niningerite (MgS) by PBE => hole mass (harmonic mean over directions) 0.496 m_e
CdI2-type MgI₂ [No. 164] by vdW-DF2 => hole mass (harmonic mean over directions) 0.613 m_e
ordered Sn₀.₅Si₀.₅O₂ [No. 3], -1% [010] uniaxial strain by r²SCAN (remark: doubtful) => hole mass (harmonic mean over directions) 5.661 m_e
TiSiO4 [Pmn21] by PBEsol => hole mass (harmonic mean over directions) 1.681 m_e
Pb₆SSe₃Te₂ [No. 6] by PBEsol (remark: doubtful) => hole mass (harmonic mean over directions) 0.100 m_e
Al4P2AsSb [Cm] by mBJ (remark: doubtful) => hole mass (harmonic mean over directions) 0.332 m_e
ordered Mg₀.₅Cd₀.₅Te [No. 156], P = 8 GPa by GLLB-SC => hole mass (harmonic mean over directions) 0.384 m_e
AlInO₃ [No. 155], cell parameters taken from InGaO₃ by PBE (remark: doubtful) => hole mass (harmonic mean over directions) 1.918 m_e
β-tridymite SiO₂, -1.2% [112̄0] uniaxial strain by r²SCAN (remark: doubtful) => hole mass (harmonic mean over directions) 1.449 m_e
tetragonal BaTiO3 [P4mm], -3% biaxial strain in the (100) plane by LDA (remark: doubtful) => hole mass (harmonic mean over directions) 1.074 m_e, energy relative to the unstrained cell 26.36 meV/atom, mean in-plane stress, positive in tension -12.72 GPa
ordered Mg₀.₄Zn₀.₆O [No. 8], +1.5% [100] uniaxial strain by PBE (remark: doubtful) => hole mass (harmonic mean over directions) 0.770 m_e
BiSb₃Zr₄O₁₄ [No. 166] by PBE => hole mass (harmonic mean over directions) 2.134 m_e
ZrSiO₄ [No. 125], +4.5% shear, axes [100] and [001] by PBEsol (remark: doubtful) => hole mass (harmonic mean over directions) 1.929 m_e
InGa₂YN₄ [No. 119] by PBEsol (remark: doubtful: the gap is so narrow that the bands may be inverted) => hole mass (harmonic mean over directions) 0.157 m_e
ZnHg₂Se₃ [No. 5] by PW91 => hole mass (harmonic mean over directions) 0.652 m_e
TaScO₄ [No. 115], cell parameters taken from AlTaO₄ by PBEsol => hole mass (harmonic mean over directions) 1.040 m_e